DFT results

PBEsol gives hexagonal Ni₇Sc (P-6m2, #187) a cell length a of 5.047 angstrom and a length of lattice vector c of 4.089 angstrom.

r2SCAN predicts that a substitutional lithium impurity at the copper site in T′-lanthanum cuprate (I4/mmm, #139) (site fraction 1/5) has a cell length a of 4.002 angstrom, a length of lattice vector c of 12.57 angstrom, an average bond length at the dopant site (4 nearest neighbors) of 2.135 angstrom and a relative variation of the volume per atom of 0.168 %.

r2SCAN gives Ta substituting for Ca (16-fold site) in Ca3Pt2Ga9 (C2/m) (1 in 6) a cell length a of 13.00 angstrom, a unit-cell parameter b of 9.568 angstrom, a length of lattice vector c of 4.252 angstrom, an average bond length at the dopant site (16 nearest neighbors) of 3.226 angstrom and a relative variation of the volume per atom of -5.000 %.

r2SCAN gives tetragonal InNi₈ (I4/mmm, #139) a cell length a of 7.599 angstrom, a length of lattice vector c of 3.578 angstrom, a volumetric mass density of 9.394 g/cm^3, an average nearest-neighbor distance of 2.427 angstrom and a separation of the closest pair of atoms of 2.404 angstrom.

r2SCAN predicts that monoclinic B₃Cd₅FO₉ (Cm, #8) has a cell length a of 8.041 angstrom, a unit-cell parameter b of 15.89 angstrom and a length of lattice vector c of 3.431 angstrom.

r2SCAN gives a substitutional phosphorus impurity at the selenium site in triclinic CdPb₂S₂Se (P1, #1) (site fraction 1/5) a cell length a of 4.210 angstrom, a unit-cell parameter b of 4.330 angstrom, a length of lattice vector c of 9.106 angstrom, an average bond length at the dopant site (6 nearest neighbors) of 2.899 angstrom and a relative variation of the volume per atom of -2.721 %.

r2SCAN predicts that trigonal PtSb₂Zr₆ (P31m, #157) has a cell length a of 7.848 angstrom and a length of lattice vector c of 3.713 angstrom.

r2SCAN predicts that B substituting for Al in B2 CoAl (Pm-3m) (3.12% B) has a cell length a of 2.813 angstrom, an average bond length at the dopant site (8 nearest neighbors) of 2.323 angstrom and a relative variation of the volume per atom of -1.047 %.

r2SCAN predicts that a substitutional lanthanum impurity at the strontium site in tetragonal CoMoO₆Sr₂ (I4/m, #87) (site fraction 1/6) (remark: not the ground state) has a cell length a of 5.547 angstrom, a length of lattice vector c of 7.965 angstrom, an average bond length at the dopant site (12 nearest neighbors) of 2.763 angstrom and a relative variation of the volume per atom of 0.269 %.

r2SCAN predicts that a substitutional yttrium impurity at the calcium site in PbFCl-type calcium hydride chloride (site fraction 1/8) has a cell length a of 3.753 angstrom, a length of lattice vector c of 7.222 angstrom, an average bond length at the dopant site (4 nearest neighbors) of 2.196 angstrom and a relative variation of the volume per atom of 1.560 %.

r2SCAN gives a substitutional strontium impurity at the barium site in rhombohedral Ba₂Mg₁₇ (R-3m, #166) (site fraction 1/4) a cell length a of 10.60 angstrom, a length of lattice vector c of 15.49 angstrom, an average bond length at the dopant site (19 nearest neighbors) of 3.886 angstrom and a relative variation of the volume per atom of -0.799 %.

r²SCAN+rVV10 gives trigonal MoSTe₃Ti (P3m1, #156) a cell length a of 3.543 angstrom and a length of lattice vector c of 13.62 angstrom.

r2SCAN gives W substituting for Mo in Mo2Cr3Fe (R-3m) (1 in 8) a cell length a of 4.691 angstrom, a length of lattice vector c of 11.89 angstrom, an average bond length at the dopant site (16 nearest neighbors) of 2.813 angstrom and a relative variation of the volume per atom of -0.006 %.

r2SCAN predicts that Ta substituting for Ti in Zr3Ti3GeSi2 (P31m) (1 in 9) has a cell length a of 7.067 angstrom, a length of lattice vector c of 3.705 angstrom, an average bond length at the dopant site (12 nearest neighbors) of 2.943 angstrom and a relative variation of the volume per atom of 0.191 %.

r2SCAN gives a substitutional platinum impurity at the palladium site (next to 8 Pd and 4 W) in tetragonal Pd₇W (I4/mmm, #139) (site fraction 1/28) a cell length a of 3.925 angstrom, a length of lattice vector c of 15.50 angstrom, an average bond length at the dopant site (12 nearest neighbors) of 2.730 angstrom and a relative variation of the volume per atom of 0.116 %.

r2SCAN gives a substitutional tungsten impurity at the tin site in stannite copper cadmium tin selenide (site fraction 1/4) a cell length a of 5.840 angstrom, a length of lattice vector c of 11.38 angstrom, an average bond length at the dopant site (4 nearest neighbors) of 2.436 angstrom and a relative variation of the volume per atom of -1.212 %.

r2SCAN predicts that monoclinic Co₂GeSn (P2₁/c, #14) has a cell length a of 6.914 angstrom, a unit-cell parameter b of 6.298 angstrom, a length of lattice vector c of 5.352 angstrom, a volumetric mass density of 8.813 g/cm^3, an average nearest-neighbor distance of 2.382 angstrom and a cell angle beta (conventional cell) of 90.15 deg.

r2SCAN predicts that a substitutional scandium impurity at the yttrium site (6-fold site) in hexagonal Ga₂Ni₃Y (P6/mmm, #191) (site fraction 1/6) has a cell length a of 8.818 angstrom, a length of lattice vector c of 3.887 angstrom, an average bond length at the dopant site (6 nearest neighbors) of 2.664 angstrom and a relative variation of the volume per atom of -0.849 %.

r2SCAN predicts that a substitutional platinum impurity at the chromium site (6-fold site) in C14 Cr₂Ti (site fraction 1/24) has a cell length a of 4.814 angstrom, a length of lattice vector c of 7.991 angstrom, an average bond length at the dopant site (6 nearest neighbors) of 2.514 angstrom and a relative variation of the volume per atom of 0.927 %.

r2SCAN gives a substitutional calcium impurity at the cadmium site in wurtzite cadmium sulfide (P6₃mc, #186) (site fraction 1/18) a cell length a of 4.183 angstrom, a length of lattice vector c of 6.781 angstrom, an average bond length at the dopant site (4 nearest neighbors) of 2.685 angstrom and a relative variation of the volume per atom of 1.141 %.

r2SCAN gives orthorhombic Ga₂InY₅ (Fmmm, #69) a cell length a of 10.98 angstrom, a unit-cell parameter b of 10.98 angstrom and a length of lattice vector c of 14.34 angstrom.

r2SCAN gives a substitutional antimony impurity at the tin site in trigonal Al₃Ca₃Sn₂Zn (P31m, #157) (site fraction 1/12) a cell length a of 7.361 angstrom, a length of lattice vector c of 4.463 angstrom, an average bond length at the dopant site (9 nearest neighbors) of 3.106 angstrom and a relative variation of the volume per atom of 0.218 %.

When Fe5Si3 (P63/mcm) is measured, a = 6.75, c = 4.72 Å (D8_8 type). r2SCAN gives Fe5Si3 (P63/mcm) a cell length a of 6.706 angstrom and a length of lattice vector c of 4.659 angstrom.

HSE06 predicts that Br substituting for F (site 3 of 3) in Mg2AgF5 (Cmcm) (1 in 30) has a cell length a of 3.895 angstrom, a unit-cell parameter b of 10.41 angstrom, a length of lattice vector c of 10.35 angstrom, an average bond length at the dopant site (2 nearest neighbors) of 2.517 angstrom and a relative variation of the volume per atom of 3.261 %.